DFT results

1. pristine Co(0001), surface Co atom (bonded to 9 Co, and to Cl of the adsorbate; 0.1 Å above the adsorbate-free surface's top heavy atom; one of 6 alike) beside reacted Cl2 (split into 2 × Cl (on Co)), areal coverage of 1.19 per square nanometer: PBEsol ΔSCF on r2SCAN+rVV10 geometries (remark: other products may be lower; about the mean of a spin-split line) Co 2p3/2 BE shift from the substrate signal -0.21 eV
2. clean CoSi2(111) with the surface stacking sequence Si/Co/Si, surface Co atom (bonded to 6 Si, and to O and Mo of the adsorbate; 0.5 Å below the adsorbate-free surface's top heavy atom; one of 2 alike) beside intact adsorbed MoO2Cl2, areal coverage of 0.91 per square nanometer: RPBE ΔSCF on r2SCAN+rVV10 geometries (remark: its lab check passed, but had no case like this; partly dissociated, with a bond stretched by over 18%) Co 2p3/2 BE shift from the substrate signal -0.08 eV